DFT results

Formula & Symmetry & Method & Cell volume per atom [Å³/atom] \\
\hline
NaKSe$_{3}$ & Cmc2$_{1}$, no. 36 & r2SCAN+rVV10 & 27 \\
Yb$_{2}$PI & R$\bar{3}$m, no. 166 & r2SCAN+rVV10 & 27 \\